Formula  Theory  Remark  Energy change of the surface reaction, each species adsorbed on its own [eV]
elementary step cyclo[C(CH2O)CHCHCHCH]* → cyclo[C(CHO)CHCHCHCH]* + H* on the Rh(100) surface  RPBE//rev-vdW-DF2  not checked against measurements  -0.21